Simulation summary

Formula, Symmetry, System, Method, Remark, Volume [Å³ per atom]
AlGa2Sb3, No. 119, under biaxial strain of -3% in the (001) plane, MACE-MPA-0 (machine-learned potential), -, 29.0
CGe3Si3Sn, No. 160, -, PET-OMat-S (machine-learned potential), -, 20.1
Mg6AuAg, P4/mmm, P4/mmm order with 67% unlike pairs, MACE-MPA-0 (machine-learned potential), -, 19.7
ordered Sn0.5Ge0.5, No. 194, -, rev-vdW-DF2, doubtful: it relaxed to a cell whose proportions differ from the given one's by over 8%, 25.6